According to r²SCAN, cubic TaNbWMo in F-43m, no. 216 (under uniaxial strain of +0.75% in the [001] direction) has a density of states within about 0.2 eV of the Fermi energy of 0.653 states/eV per atom, a mean carrier speed at the Fermi energy of 7.269 10⁵ m/s, an energy difference ΔE with respect to the unstrained lattice of 0.717 meV per atom and an applied uniaxial stress (σ > 0 for tension) of 1.877 GPa. According to DFT-LDA, orthorhombic Cu2Te (copper(I) telluride) in Cmcm, no. 63 (under biaxial strain of -1% in the (010) plane) has a density of states within about 0.2 eV of the Fermi energy of 0.432 states/eV per atom. At the HSE level, Re3Si in Pm-3n shows a density of states within about 0.2 eV of the Fermi energy of 0.718 states/eV per atom. At the GGA-PBEsol level, orthorhombic Nb3W2Mo3 in Immm, no. 71 shows a density of states within about 0.2 eV of the Fermi energy of 0.461 states/eV per atom. According to HSE, cubic ZrAg2Ga in Fm-3m, no. 225 has a density of states within about 0.2 eV of the Fermi energy of 0.271 states/eV per atom and a mean carrier speed at the Fermi energy of 8.684 10⁵ m/s. According to LDA (VWN), Cl in I4/mmm has a density of states within about 0.2 eV of the Fermi energy of 0.441 states/eV per atom and a mean carrier speed at the Fermi energy of 11.36 10⁵ m/s. At the DFT-LDA level, Hf4InC2As in P-6m2 shows a density of states within about 0.2 eV of the Fermi energy of 0.411 states/eV per atom. At the LAK level, cubic WIrNi4 in F-43m, no. 216 (under biaxial strain of -1.5% in the (001) plane) shows a density of states within about 0.2 eV of the Fermi energy of 1.002 states/eV per atom. According to GGA-PBEsol, trigonal V2CrRuN4 in P3m1, no. 156 has a density of states within about 0.2 eV of the Fermi energy of 0.601 states/eV per atom. At the WC level, orthorhombic CaYIr2Ga in Imm2, no. 44 shows a density of states within about 0.2 eV of the Fermi energy of 0.543 states/eV per atom. At the DFT-LDA level, tetragonal ZrTaRu2 in P4/mmm, no. 123 (under uniaxial strain of +2.4% in the [100] direction) shows a density of states within about 0.2 eV of the Fermi energy of 0.893 states/eV per atom, a mean carrier speed at the Fermi energy of 3.076 10⁵ m/s and an applied uniaxial stress (σ > 0 for tension) of 2.357 GPa. According to LDA (VWN), Zn2InSb2 in I4/mmm (-1.2% biaxial strain in the (110) plane) has a density of states within about 0.2 eV of the Fermi energy of 0.343 states/eV per atom.